Computed values

Compound  Symmetry  Case  Theory  Result
Hf2RhRu  P4/mmm, no. 123  -  DFT (r2SCAN)  product of resistivity and electron mean free path in the ab plane 10.68 10⁻¹⁶ Ω m²; product of resistivity and electron mean free path along the c direction 10.02 10⁻¹⁶ Ω m²
PdSeTe  P3m1, no. 156  -  DFT (PBEsol)  product of resistivity and electron mean free path in the ab plane 12.23 10⁻¹⁶ Ω m²; product of resistivity and electron mean free path along the c direction 16.19 10⁻¹⁶ Ω m²
Pt2Si  I4/mmm, no. 139  +2% uniaxial strain along [001]  rMS-RPBEl  product of resistivity and electron mean free path in the ab plane 17.09 10⁻¹⁶ Ω m²; product of resistivity and electron mean free path along the c direction 6.413 10⁻¹⁶ Ω m²; E_strained − E_unstrained 3.507 meV per atom; applied uniaxial stress (σ > 0 for tension) 3.475 GPa
Al2HfMg  P4/mmm, no. 123  on the lattice of HfZnAl2  DFT (PBEsol)  product of resistivity and electron mean free path in the ab plane 14.70 10⁻¹⁶ Ω m²; product of resistivity and electron mean free path along the c direction 14.85 10⁻¹⁶ Ω m²
Ni2PtTi  P4/mmm, no. 123  -  DFT (r2SCAN)  product of resistivity and electron mean free path in the ab plane 34.42 10⁻¹⁶ Ω m²; product of resistivity and electron mean free path along the c direction 45.23 10⁻¹⁶ Ω m²
Au2Cu  I4/mmm, no. 139  -  DFT (r2SCAN)  product of resistivity and electron mean free path in the ab plane 8.340 10⁻¹⁶ Ω m²; product of resistivity and electron mean free path along the c direction 9.466 10⁻¹⁶ Ω m²
Au2PSr  I-4m2, no. 119  -  DFT (r2SCAN)  product of resistivity and electron mean free path in the ab plane 24.19 10⁻¹⁶ Ω m²; product of resistivity and electron mean free path along the c direction 15.62 10⁻¹⁶ Ω m²
CuMoNi2  I-4m2, no. 119  -  DFT (r2SCAN)  product of resistivity and electron mean free path in the ab plane 7.641 10⁻¹⁶ Ω m²; product of resistivity and electron mean free path along the c direction 27.13 10⁻¹⁶ Ω m²
LaO2  I4/mmm, no. 139  on the lattice of LaN2  DFT (r2SCAN)  product of resistivity and electron mean free path in the ab plane 741.8 10⁻¹⁶ Ω m²; product of resistivity and electron mean free path along the c direction 4.538 10⁻¹⁶ Ω m²
NbCu3  P4/mmm  -  DFT (r2SCAN)  product of resistivity and electron mean free path in the ab plane 6.921 10⁻¹⁶ Ω m²; product of resistivity and electron mean free path along the c direction 17.22 10⁻¹⁶ Ω m²
NbVW2  P4/mmm, no. 123  -  optPBE-vdW  product of resistivity and electron mean free path in the ab plane 6.346 10⁻¹⁶ Ω m²; product of resistivity and electron mean free path along the c direction 7.185 10⁻¹⁶ Ω m²
Hf3NbRh2  P4/mmm  -  DFT (PBEsol)  product of resistivity and electron mean free path in the ab plane 8.835 10⁻¹⁶ Ω m²; product of resistivity and electron mean free path along the c direction 30.27 10⁻¹⁶ Ω m²; Hill-averaged Poisson ratio 0.374
Ge2NbTaZr2  P-4m2, no. 115  -  DFT (PBEsol)  product of resistivity and electron mean free path in the ab plane 15.49 10⁻¹⁶ Ω m²; product of resistivity and electron mean free path along the c direction 30.57 10⁻¹⁶ Ω m²; Hill-averaged Poisson ratio 0.354
HfSnTiZr  P4mm, no. 99  on the lattice of HfTiNbSn  DFT (PBEsol)  product of resistivity and electron mean free path in the ab plane 8.609 10⁻¹⁶ Ω m²; product of resistivity and electron mean free path along the c direction 21.18 10⁻¹⁶ Ω m²
GaHf2Si3  R-3m, no. 166  -  DFT (PBEsol)  product of resistivity and electron mean free path in the ab plane 10.20 10⁻¹⁶ Ω m²; product of resistivity and electron mean free path along the c direction 13.45 10⁻¹⁶ Ω m²; Hill-averaged Poisson ratio 0.421; polycrystalline longitudinal elastic wave velocity vl 4.223 km s⁻¹; shear sound speed (polycrystalline) 1.563 km s⁻¹; Debye temperature from elastic wave velocities 212.3 K
Ga2HfMg  P4/mmm, no. 123  -  DFT (r2SCAN)  product of resistivity and electron mean free path in the ab plane 13.95 10⁻¹⁶ Ω m²; product of resistivity and electron mean free path along the c direction 13.09 10⁻¹⁶ Ω m²
AgAlTa  P4/nmm, no. 129  -  DFT (PBEsol)  product of resistivity and electron mean free path in the ab plane 9.937 10⁻¹⁶ Ω m²; product of resistivity and electron mean free path along the c direction 64.42 10⁻¹⁶ Ω m²; Hill-averaged Poisson ratio 0.331; polycrystalline longitudinal elastic wave velocity vl 4.418 km s⁻¹; shear sound speed (polycrystalline) 2.220 km s⁻¹; Debye temperature from elastic wave velocities 289.6 K
PtRh3  I4/mmm, no. 139  -  DFT (r2SCAN)  product of resistivity and electron mean free path in the ab plane 3.523 10⁻¹⁶ Ω m²; product of resistivity and electron mean free path along the c direction 3.981 10⁻¹⁶ Ω m²
NiTi2W  P4/mmm, no. 123  -  DFT (r2SCAN)  product of resistivity and electron mean free path in the ab plane 7.449 10⁻¹⁶ Ω m²; product of resistivity and electron mean free path along the c direction 14.49 10⁻¹⁶ Ω m²
AsGe  I4mm, no. 107  -  GAM  product of resistivity and electron mean free path in the ab plane 8.441 10⁻¹⁶ Ω m²; product of resistivity and electron mean free path along the c direction 112.5 10⁻¹⁶ Ω m²
AlNb2Ta  P4/mmm, no. 123  -  DFT (PBEsol)  product of resistivity and electron mean free path in the ab plane 14.34 10⁻¹⁶ Ω m²; product of resistivity and electron mean free path along the c direction 10.65 10⁻¹⁶ Ω m²; Hill-averaged Poisson ratio 0.319; polycrystalline longitudinal elastic wave velocity vl 5.319 km s⁻¹; shear sound speed (polycrystalline) 2.743 km s⁻¹; Debye temperature from elastic wave velocities 355.2 K
AgLaRu2Ge2  P4mm  -  DFT (PBEsol)  product of resistivity and electron mean free path in the ab plane 28.34 10⁻¹⁶ Ω m²; product of resistivity and electron mean free path along the c direction 67.58 10⁻¹⁶ Ω m²; Hill-averaged Poisson ratio 0.384
La2NiRh3  R-3m, no. 166  -  DFT (PBEsol)  product of resistivity and electron mean free path in the ab plane 17.17 10⁻¹⁶ Ω m²; product of resistivity and electron mean free path along the c direction 17.90 10⁻¹⁶ Ω m²; Hill-averaged Poisson ratio 0.359; polycrystalline longitudinal elastic wave velocity vl 4.496 km s⁻¹; shear sound speed (polycrystalline) 2.111 km s⁻¹; Debye temperature from elastic wave velocities 272.4 K
PZr  R3m, no. 160  -  DFT (PBEsol)  product of resistivity and electron mean free path in the ab plane 34.89 10⁻¹⁶ Ω m²; product of resistivity and electron mean free path along the c direction 78.34 10⁻¹⁶ Ω m²